Simulation summary

Y4CoTe (space group P21/m); r2SCAN+rVV10; ΔEf: -0.5 eV atom⁻¹
VTi₁₅Si₁₆ (space group No. 8); r²SCAN; ΔEf: -0.8 eV atom⁻¹
Ga₂Ca₃O₆ (space group No. 139); GGA-PBEsol; ΔEf: -2.5 eV atom⁻¹
IrMg₃La (space group No. 62); r2SCAN+rVV10; ΔEf: -0.4 eV atom⁻¹